atomic O adsorbed on Ru(0001) precovered with 1.9 (Cp) per nm², 1.59 nm² cell / rev-vdW-DF2 / d_min(O–Ru), adsorbate O to surface Ru 2.00 angstrom